crystal & symmetry & case & method & remark & result \\
\hline
alpha-AgGaO2 & R-3m & - & DFT (r2SCAN) & - & Δa/a (%) per 1% ΔV/V 0.40; percentage change in lattice constant c for a volume change of 1% 0.21 \\
B$_2$BaBe$_2$F$_2$O$_6$Zn & P$\bar{3}$, #147 & - & DFT (r2SCAN) & - & distance to the convex hull 0.0 meV per atom; cohesive energy 5.97 eV per atom; ρ$_{calc}$ 4.44 g/cc \\
gallium(III) antimonide & - & valence-band holes & r²SCAN+SOC & The undoped crystal's own electrons and holes change the coefficient by 10 μV/K or more up to 10¹⁸ per cm³ at 600 K and up to 10¹⁹ at 900 K, and the second set's often at heavier doping and lower temperature too. Those values, of which some even have their sign reversed, hang on the gap, and on giving electrons and holes the same relaxation time. r2SCAN usually makes a gap too narrow. HSE06 gives these bands a gap of 0.66 eV & Seebeck coefficient (1e+18 cm⁻³ doping, 900 K) -136 uV/K; Seebeck coefficient (1e+19 cm⁻³ doping, 900 K) 238 uV/K; Seebeck coefficient (1e+20 cm⁻³ doping, 900 K) 174 uV/K \\
orthorhombic copper(II) tantalate & - & - & DFT (r2SCAN) & - & one-dimensional rms displacement of Cu atoms at 0 K 0.039 Å; one-dimensional rms displacement of Ta atoms at 0 K 0.028 Å; one-dimensional rms displacement of O atoms at 0 K 0.054 Å \\
TiVO4 & C2/m & - & r²SCAN+U & without LO-TO splitting & highest Γ-point phonon frequency 888 cm⁻¹ \\
SrCu2SiSe4 & I222 & holes & r²SCAN+SOC & The undoped crystal's own electrons and holes change the coefficient by 10 μV/K or more up to 10¹⁸ per cm³ at 900 K, and the second set's often at heavier doping and lower temperature too. Those values hang on the gap, and on giving electrons and holes the same relaxation time. r2SCAN usually makes a gap too narrow. HSE06 gives these bands a gap of 1.31 eV & Seebeck coefficient (1e+18 cm⁻³ doping, 300 K) 389 uV/K; Seebeck coefficient (1e+19 cm⁻³ doping, 300 K) 200 uV/K; Seebeck coefficient (1e+20 cm⁻³ doping, 300 K) 64 uV/K \\
lithium vanadyl silicate & P4/nmm, #129 & - & r²SCAN+U and HSE06 & - & ε(0) 12 \\
AgCuHgSnTe$_4$ & I$\bar{4}$, #82 & - & r²SCAN+SOC & The undoped crystal's own electrons and holes change the coefficient by 10 μV/K or more up to 10²⁰ per cm³ at 300 K, up to 10²⁰ at 600 K and up to 10²⁰ at 900 K, and the second set's often at heavier doping and lower temperature too. Those values, of which some even have their sign reversed, hang on the overlap, and on giving electrons and holes the same relaxation time. r2SCAN can close a real gap. HSE06 gives these bands a gap of 0.11 eV & intrinsic Seebeck coefficient at 300 K -12 uV/K; intrinsic Seebeck coefficient at 600 K -27 uV/K; intrinsic Seebeck coefficient at 900 K -32 uV/K \\